Relaxed structures from a DFT study of an Al vacancy near the interface of pseudomorphic Al0.25Ga0.75N on GaN(0001)

They can include metastable forms and reference structures, such as a clean host or a free molecule. Learned potentials proposed many of the starting structures, and made any amorphous part.

A periodic cell (Al39Ga280N320, charge -1, net moment 2 μB), relaxed in HSE06:
639
Lattice="12.7344 11.0283 0 -12.7344 11.0283 0 0 0 25.7721" pbc="T T T"
N -0.001 1.841 0.714
N -4.779 4.595 0.713
N -1.591 4.595 0.713
N 1.588 4.594 0.712
N 4.775 4.592 0.712
N -6.369 7.352 0.67
N -3.186 7.355 0.714
N -0.002 7.353 0.668
N 3.181 7.355 0.71
N 6.366 7.352 0.654
N -11.142 10.107 0.715
N -7.962 10.107 0.714
N -4.775 10.108 0.714
N -1.596 10.108 0.714
N 1.591 10.11 0.712
N 4.771 10.11 0.71
N 7.961 10.11 0.711
N 11.141 10.109 0.714
N -9.552 12.865 0.67
N -6.369 12.867 0.714
N -3.185 12.866 0.67
N -0.002 12.869 0.713
N 3.181 12.868 0.668
N 6.366 12.87 0.711
N 9.55 12.868 0.669
N -4.779 15.62 0.715
N -1.592 15.622 0.714
N 1.588 15.623 0.714
N 4.776 15.623 0.713
N -3.183 18.384 0.715
N -0.001 18.381 0.67
N 3.182 18.382 0.714
Ga -3.185 3.672 1.335
Ga -0.001 3.677 1.347
Ga 3.181 3.671 1.333
Ga -4.782 6.436 1.336
Ga -1.588 6.436 1.335
Ga 1.586 6.436 1.332
Ga 4.779 6.437 1.325
Ga -9.552 9.19 1.349
Ga -6.369 9.184 1.336
Ga -3.185 9.19 1.349
Ga -0.001 9.185 1.334
Ga 3.182 9.191 1.343
Ga 6.365 9.184 1.325
Ga 9.549 9.192 1.347
Ga -11.14 11.95 1.335
Ga -7.966 11.949 1.336
Ga -4.772 11.949 1.336
Ga -1.598 11.95 1.335
Ga 1.595 11.95 1.333
Ga 4.769 11.95 1.331
Ga 7.962 11.951 1.333
Ga 11.137 11.951 1.335
Ga -6.37 14.704 1.347
Ga -3.185 14.698 1.336
Ga -0.002 14.704 1.349
Ga 3.182 14.699 1.334
Ga 6.366 14.704 1.347
Ga -4.784 17.466 1.329
Ga -1.588 17.464 1.336
Ga 1.586 17.464 1.336
Ga 4.779 17.464 1.336
Ga -0.002 20.213 1.336
N -3.185 3.675 3.293
N -0.002 3.676 3.301
N 3.182 3.674 3.292
N -4.779 6.435 3.294
N -1.592 6.435 3.293
N 1.588 6.434 3.291
N 4.776 6.435 3.287
N -9.552 9.19 3.303
N -6.369 9.188 3.294
N -3.185 9.19 3.302
N -0.002 9.188 3.292
N 3.182 9.191 3.298
N 6.366 9.188 3.287
N 9.55 9.191 3.3
N -11.142 11.948 3.294
N -7.962 11.948 3.294
N -4.775 11.948 3.294
N -1.595 11.948 3.293
N 1.592 11.949 3.292
N 4.772 11.949 3.291
N 7.959 11.949 3.292
N 11.139 11.949 3.293
N -6.369 14.704 3.3
N -3.185 14.702 3.294
N -0.001 14.705 3.302
N 3.182 14.703 3.293
N 6.366 14.705 3.301
N -4.779 17.463 3.289
N -1.591 17.462 3.294
N 1.589 17.463 3.294
N 4.776 17.463 3.294
N -0.001 20.216 3.294
Ga -0.001 1.838 3.929
Ga -4.776 4.596 3.93
Ga -1.594 4.596 3.929
Ga 1.591 4.596 3.928
Ga 4.773 4.597 3.926
Ga -6.369 7.352 3.934
Ga -3.185 7.351 3.93
Ga -0.001 7.352 3.932
Ga 3.183 7.351 3.925
Ga 6.365 7.353 3.928
Ga -11.145 10.11 3.93
Ga -7.96 10.11 3.931
Ga -4.778 10.11 3.931
Ga -1.592 10.11 3.93
Ga 1.59 10.11 3.928
Ga 4.775 10.11 3.925
Ga 7.955 10.11 3.926
Ga 11.142 10.11 3.929
Ga -9.552 12.867 3.932
Ga -6.369 12.865 3.93
Ga -3.185 12.866 3.933
Ga -0.001 12.865 3.93
Ga 3.182 12.866 3.932
Ga 6.366 12.865 3.928
Ga 9.549 12.867 3.932
Ga -4.776 15.625 3.927
Ga -1.594 15.624 3.93
Ga 1.591 15.624 3.93
Ga 4.773 15.624 3.93
Ga -3.186 18.38 3.927
Ga -0.002 18.381 3.934
Ga 3.182 18.379 3.931
N -0.001 1.838 5.886
N -4.776 4.595 5.886
N -1.593 4.596 5.886
N 1.591 4.595 5.885
N 4.774 4.596 5.883
N -6.369 7.352 5.889
N -3.185 7.352 5.887
N -0.001 7.352 5.887
N 3.183 7.352 5.882
N 6.366 7.352 5.883
N -11.144 10.11 5.887
N -7.96 10.109 5.887
N -4.777 10.109 5.887
N -1.593 10.11 5.886
N 1.59 10.11 5.884
N 4.775 10.11 5.882
N 7.957 10.11 5.883
N 11.142 10.11 5.886
N -9.552 12.866 5.887
N -6.368 12.866 5.886
N -3.185 12.866 5.888
N -0.001 12.866 5.886
N 3.182 12.867 5.887
N 6.366 12.866 5.885
N 9.55 12.867 5.887
N -4.776 15.624 5.884
N -1.593 15.623 5.887
N 1.591 15.623 5.887
N 4.774 15.624 5.886
N -3.185 18.38 5.884
N -0.001 18.38 5.888
N 3.182 18.38 5.887
Ga -3.185 3.676 6.523
Ga -0.001 3.677 6.523
Ga 3.182 3.677 6.522
Ga -4.776 6.433 6.524
Ga -1.593 6.433 6.523
Ga 1.592 6.433 6.521
Ga 4.774 6.434 6.52
Ga -9.552 9.19 6.524
Ga -6.368 9.191 6.524
Ga -3.184 9.19 6.524
Ga -0.001 9.191 6.523
Ga 3.183 9.19 6.52
Ga 6.366 9.191 6.52
Ga 9.549 9.19 6.521
Ga -11.144 11.948 6.523
Ga -7.96 11.947 6.523
Ga -4.777 11.947 6.523
Ga -1.592 11.947 6.524
Ga 1.591 11.947 6.523
Ga 4.775 11.947 6.521
Ga 7.957 11.947 6.522
Ga 11.142 11.948 6.523
Ga -6.369 14.705 6.521
Ga -3.185 14.705 6.523
Ga -0.001 14.704 6.523
Ga 3.182 14.704 6.524
Ga 6.366 14.704 6.523
Ga -4.777 17.462 6.521
Ga -1.594 17.462 6.523
Ga 1.591 17.461 6.524
Ga 4.774 17.461 6.524
Ga -0.002 20.219 6.523
N -3.185 3.677 8.478
N -0.001 3.676 8.479
N 3.182 3.676 8.476
N -4.776 6.433 8.479
N -1.593 6.433 8.478
N 1.591 6.433 8.475
N 4.774 6.433 8.474
N -9.552 9.19 8.481
N -6.368 9.19 8.479
N -3.185 9.19 8.481
N -0.001 9.191 8.477
N 3.182 9.19 8.476
N 6.366 9.191 8.474
N 9.55 9.19 8.478
N -11.144 11.947 8.478
N -7.96 11.947 8.477
N -4.777 11.947 8.478
N -1.592 11.947 8.478
N 1.59 11.947 8.477
N 4.774 11.947 8.475
N 7.958 11.948 8.476
N 11.142 11.948 8.477
N -6.368 14.704 8.478
N -3.185 14.704 8.477
N -0.001 14.704 8.48
N 3.183 14.704 8.478
N 6.366 14.704 8.48
N -4.776 17.461 8.475
N -1.593 17.461 8.477
N 1.591 17.461 8.479
N 4.774 17.461 8.479
N -0.001 20.219 8.478
Ga -0.001 1.837 9.117
Ga -4.775 4.595 9.118
Ga -1.593 4.596 9.117
Ga 1.592 4.596 9.116
Ga 4.773 4.597 9.115
Ga -6.368 7.352 9.115
Ga -3.184 7.35 9.117
Ga 0 7.352 9.114
Ga 3.183 7.351 9.115
Ga 6.365 7.353 9.112
Ga -11.145 10.11 9.117
Ga -7.959 10.11 9.117
Ga -4.777 10.11 9.117
Ga -1.591 10.11 9.117
Ga 1.59 10.11 9.116
Ga 4.776 10.11 9.115
Ga 7.956 10.11 9.115
Ga 11.142 10.11 9.116
Ga -9.552 12.867 9.114
Ga -6.368 12.865 9.116
Ga -3.185 12.866 9.114
Ga -0.001 12.864 9.117
Ga 3.183 12.865 9.114
Ga 6.366 12.864 9.116
Ga 9.549 12.866 9.114
Ga -4.776 15.625 9.116
Ga -1.594 15.624 9.116
Ga 1.592 15.623 9.117
Ga 4.773 15.623 9.118
Ga -3.186 18.379 9.116
Ga -0.002 18.381 9.114
Ga 3.182 18.379 9.117
N -0.001 1.836 11.072
N -4.774 4.596 11.073
N -1.595 4.596 11.072
N 1.593 4.597 11.069
N 4.771 4.597 11.068
N -3.184 7.349 11.073
N 3.183 7.349 11.067
N -6.368 7.351 11.068
N 0 7.352 11.065
N 6.366 7.353 11.062
N -11.146 10.111 11.072
N -7.958 10.11 11.072
N -4.779 10.11 11.073
N -1.59 10.11 11.072
N 1.588 10.111 11.069
N 4.777 10.111 11.067
N 7.955 10.111 11.068
N 11.145 10.112 11.07
N -9.552 12.866 11.066
N -6.368 12.862 11.07
N -3.184 12.866 11.066
N -0.001 12.863 11.072
N 3.183 12.866 11.066
N 6.366 12.863 11.07
N 9.55 12.866 11.066
N -4.774 15.625 11.07
N -1.595 15.624 11.071
N 1.593 15.624 11.073
N 4.772 15.624 11.073
N -3.185 18.378 11.07
N -0.001 18.381 11.066
N 3.183 18.377 11.073
Ga -3.184 3.673 11.714
Ga 0.001 3.677 11.703
Ga 3.183 3.676 11.713
Ga -4.778 6.433 11.714
Ga -1.589 6.434 11.714
Ga 1.591 6.435 11.714
Ga 4.777 6.435 11.714
Ga -9.552 9.19 11.701
Ga -6.368 9.187 11.713
Ga -3.184 9.19 11.702
Ga 0.001 9.187 11.713
Ga 3.184 9.19 11.701
Ga 6.365 9.188 11.714
Ga 9.549 9.192 11.698
Ga -11.141 11.949 11.713
Ga -7.962 11.949 11.712
Ga -4.775 11.949 11.712
Ga -1.594 11.948 11.713
Ga 1.594 11.947 11.714
Ga 4.773 11.946 11.714
Ga 7.959 11.948 11.714
Ga 11.14 11.949 11.713
Ga -6.37 14.705 11.698
Ga -3.185 14.702 11.711
Ga -0.001 14.704 11.702
Ga 3.183 14.7 11.714
Ga 6.367 14.702 11.703
Ga -4.781 17.464 11.714
Ga -1.592 17.463 11.711
Ga 1.588 17.462 11.713
Ga 4.777 17.461 11.713
Ga -0.002 20.217 11.713
N 0.001 3.677 13.648
N -9.552 9.189 13.648
N -3.184 9.19 13.648
N 3.183 9.191 13.64
N 9.552 9.193 13.64
N -6.369 14.701 13.639
N -0.002 14.704 13.649
N 6.366 14.703 13.649
N -3.183 3.642 13.671
N 3.182 3.641 13.668
N -4.806 6.45 13.672
N -1.562 6.451 13.671
N 1.562 6.45 13.668
N 4.805 6.451 13.665
N -6.368 9.154 13.672
N 0 9.155 13.671
N 6.366 9.156 13.665
N -11.113 11.964 13.671
N -7.99 11.963 13.67
N -4.747 11.963 13.671
N -1.623 11.964 13.672
N 1.621 11.965 13.671
N 4.745 11.965 13.668
N 7.988 11.966 13.668
N 11.113 11.966 13.67
N -3.184 14.668 13.669
N 3.182 14.669 13.672
N -4.809 17.48 13.672
N -1.561 17.478 13.669
N 1.561 17.478 13.672
N 4.805 17.478 13.672
N -0.001 20.184 13.671
Ga 0 1.842 14.292
Ga -4.778 4.592 14.292
Ga -1.589 4.594 14.292
Ga 1.593 4.597 14.296
Ga 4.776 4.598 14.297
Al -6.368 7.351 14.276
Ga -3.183 7.353 14.291
Al 0.003 7.351 14.279
Ga 3.186 7.355 14.299
Al 6.359 7.357 14.287
Ga -11.142 10.109 14.29
Ga -7.962 10.108 14.29
Ga -4.774 10.108 14.29
Ga -1.592 10.106 14.291
Ga 1.597 10.106 14.293
Ga 4.774 10.105 14.299
Ga 7.957 10.107 14.297
Ga 11.138 10.11 14.29
Al -9.552 12.869 14.277
Ga -6.369 12.87 14.29
Al -3.185 12.865 14.276
Ga 0 12.867 14.292
Al 3.185 12.863 14.279
Ga 6.366 12.863 14.296
Al 9.549 12.866 14.278
Ga -4.782 15.619 14.283
Ga -1.593 15.623 14.291
Ga 1.589 15.621 14.291
Ga 4.777 15.619 14.292
Ga -3.184 18.387 14.283
Al -0.002 18.381 14.275
Ga 3.183 18.381 14.29
N 0.002 1.875 16.246
N -4.806 4.577 16.246
N -1.56 4.58 16.246
N 1.565 4.58 16.247
N 4.809 4.568 16.234
N -6.369 7.35 16.17
N -3.185 7.386 16.246
N -0.001 7.353 16.17
N 3.181 7.394 16.236
N 6.361 7.356 16.175
N -11.112 10.09 16.245
N -7.99 10.088 16.245
N -4.746 10.089 16.246
N -1.624 10.091 16.246
N 1.618 10.095 16.246
N 4.738 10.092 16.236
N 7.999 10.094 16.234
N 11.117 10.096 16.245
N -9.552 12.863 16.168
N -6.368 12.894 16.245
N -3.186 12.863 16.17
N -0.003 12.902 16.246
N 3.182 12.868 16.17
N 6.366 12.899 16.248
N 9.553 12.87 16.169
N -4.81 15.598 16.233
N -1.566 15.607 16.247
N 1.558 15.606 16.246
N 4.804 15.605 16.246
N -3.179 18.422 16.233
N 0 18.381 16.169
N 3.183 18.413 16.245
Al 0.005 3.681 16.848
Al -9.552 9.188 16.845
Ga -6.369 9.18 16.849
Al -3.184 9.189 16.846
Al 9.547 9.198 16.843
Ga -4.771 11.949 16.85
Ga -1.6 11.95 16.849
Ga -7.97 11.95 16.849
Ga 11.135 11.956 16.85
Al -6.376 14.703 16.843
Ga -3.191 14.696 16.848
Al -0.004 14.705 16.846
Al 6.367 14.699 16.848
Ga -4.803 17.477 16.806
Ga -1.59 17.47 16.848
Ga 1.583 17.465 16.849
Ga 4.782 17.463 16.85
Ga -0.002 20.212 16.85
Ga -3.181 3.668 16.852
Ga 3.191 3.672 16.86
Ga -4.783 6.435 16.85
Ga -1.581 6.44 16.851
Ga 1.597 6.444 16.863
Ga 4.786 6.439 16.92
Ga 0.003 9.18 16.852
Al 3.189 9.188 16.851
Ga 6.367 9.179 16.92
Ga 4.768 11.939 16.863
Ga 7.966 11.943 16.861
Ga -11.135 11.952 16.85
Ga 1.6 11.95 16.852
Ga 3.182 14.692 16.851
N -0.002 3.678 18.74
N -9.552 9.185 18.738
N -3.187 9.19 18.739
N 3.177 9.195 18.741
N 9.564 9.208 18.738
N -6.376 14.682 18.738
N -0.005 14.706 18.739
N 6.366 14.711 18.739
N -4.54 17.324 18.716
N 3.159 3.592 18.809
N -3.176 3.657 18.808
N 4.661 6.346 18.784
N -4.812 6.453 18.807
N -1.571 6.459 18.808
N 1.523 6.455 18.812
N -6.369 9.148 18.807
N -0.005 9.157 18.809
N 6.385 9.335 18.784
N -11.117 11.95 18.808
N -7.996 11.951 18.807
N -4.746 11.958 18.808
N -1.625 11.96 18.806
N 1.616 11.971 18.809
N 4.721 11.999 18.811
N 8.018 12.013 18.809
N 11.117 11.976 18.808
N -3.177 14.645 18.807
N 3.174 14.679 18.808
N -1.54 17.481 18.807
N 1.563 17.482 18.806
N 4.807 17.48 18.807
N 0 20.181 18.808
Ga 0.005 1.851 19.409
Ga -4.783 4.591 19.409
Ga -1.579 4.601 19.41
Ga 1.595 4.598 19.4
Ga 4.761 4.599 19.401
Al -6.369 7.349 19.409
Ga 3.211 7.346 19.396
Ga -3.189 7.36 19.41
Al -0.008 7.356 19.41
Ga -11.138 10.1 19.411
Ga -7.967 10.098 19.41
Ga -4.771 10.1 19.41
Ga -1.598 10.102 19.41
Ga 1.607 10.102 19.408
Ga 4.795 10.091 19.396
Ga 7.947 10.121 19.4
Ga 11.139 10.12 19.41
Al -9.56 12.849 19.411
Ga -6.377 12.863 19.41
Al -3.183 12.85 19.409
Ga -0.003 12.873 19.409
Al 3.176 12.875 19.409
Ga 6.365 12.866 19.399
Al 9.56 12.886 19.41
Ga -4.801 15.556 19.426
Ga -1.591 15.62 19.408
Ga 1.58 15.623 19.41
Ga 4.78 15.617 19.409
Ga -3.14 18.435 19.426
Al 0.01 18.384 19.409
Ga 3.186 18.386 19.41
N -6.37 7.351 21.301
N -0.011 7.357 21.303
N -9.555 12.852 21.304
N -3.186 12.859 21.301
N 3.174 12.876 21.303
N 9.559 12.878 21.304
N 0.003 18.382 21.301
N 0.002 1.876 21.371
N -4.809 4.579 21.37
N -1.558 4.582 21.372
N 1.558 4.576 21.369
N 4.799 4.553 21.376
N -3.189 7.39 21.371
N 3.166 7.394 21.374
N -11.111 10.086 21.372
N -7.993 10.085 21.371
N -4.746 10.087 21.371
N -1.628 10.09 21.371
N 1.619 10.094 21.372
N 4.73 10.105 21.373
N 8.006 10.11 21.376
N 11.114 10.095 21.372
N -6.37 12.896 21.372
N -0.006 12.905 21.371
N 6.366 12.908 21.368
N -4.809 15.589 21.375
N -1.564 15.605 21.37
N 1.554 15.608 21.371
N 4.804 15.606 21.37
N -3.172 18.426 21.375
N 3.183 18.416 21.371
N 6.369 7.351 21.578
Ga 4.733 6.409 21.944
Ga 6.367 9.24 21.944
Ga -3.181 3.675 21.972
Al 0.001 3.679 21.97
Ga 3.175 3.657 21.967
Ga -4.785 6.437 21.972
Ga -1.588 6.441 21.972
Ga 1.577 6.439 21.963
Al -9.552 9.188 21.974
Ga -6.369 9.179 21.973
Al -3.186 9.189 21.974
Ga -0.001 9.183 21.971
Al 3.183 9.191 21.967
Al 9.549 9.203 21.977
Ga -11.139 11.947 21.973
Ga -7.97 11.946 21.973
Ga -4.772 11.947 21.972
Ga -1.6 11.948 21.972
Ga 1.596 11.952 21.97
Ga 4.762 11.959 21.962
Ga 7.971 11.965 21.966
Ga 11.137 11.957 21.972
Al -6.379 14.698 21.977
Ga -3.18 14.685 21.974
Al -0.003 14.704 21.972
Ga 3.18 14.699 21.971
Al 6.366 14.704 21.969
Ga -4.738 17.439 21.971
Ga -1.575 17.465 21.974
Ga 1.585 17.466 21.973
Ga 4.782 17.464 21.972
Ga -0.001 20.212 21.973
N -3.185 3.641 23.932
N 3.178 3.631 23.931
N -0.003 3.676 23.867
N 4.798 6.446 23.928
N -4.812 6.454 23.931
N -1.562 6.455 23.932
N 1.551 6.452 23.929
N -6.369 9.15 23.931
N -9.552 9.189 23.869
N -3.186 9.19 23.869
N -0.003 9.152 23.931
N 3.18 9.193 23.868
N 6.367 9.164 23.928
N 9.552 9.192 23.872
N -11.111 11.964 23.933
N -7.995 11.964 23.933
N -4.743 11.965 23.932
N -1.628 11.966 23.931
N 1.623 11.969 23.931
N 4.738 11.974 23.928
N 7.994 11.975 23.93
N 11.108 11.969 23.932
N -6.368 14.7 23.872
N -3.183 14.661 23.931
N -0.002 14.705 23.868
N 3.181 14.668 23.931
N 6.365 14.708 23.866
N -4.798 17.473 23.936
N -1.556 17.481 23.931
N 1.557 17.482 23.932
N 4.808 17.482 23.931
N -0.001 20.178 23.932
Ga -0.001 1.845 24.53
Ga -4.782 4.593 24.53
Ga -1.588 4.594 24.53
Ga 1.585 4.593 24.527
Ga 4.774 4.59 24.526
Al -6.369 7.352 24.541
Ga -3.186 7.357 24.531
Al -0.002 7.353 24.538
Ga 3.178 7.358 24.523
Al 6.363 7.354 24.515
Ga -11.14 10.106 24.532
Ga -7.965 10.105 24.532
Ga -4.773 10.105 24.531
Ga -1.597 10.106 24.531
Ga 1.595 10.108 24.528
Ga 4.768 10.111 24.523
Ga 7.962 10.113 24.526
Ga 11.138 10.109 24.532
Al -9.554 12.864 24.54
Ga -6.37 12.868 24.532
Al -3.185 12.863 24.541
Ga -0.002 12.871 24.53
Al 3.182 12.868 24.538
Ga 6.365 12.873 24.526
Al 9.55 12.87 24.539
Ga -4.781 15.615 24.534
Ga -1.589 15.62 24.531
Ga 1.585 15.622 24.531
Ga 4.778 15.621 24.53
Ga -3.18 18.389 24.534
Al 0 18.381 24.542
Ga 3.183 18.385 24.532
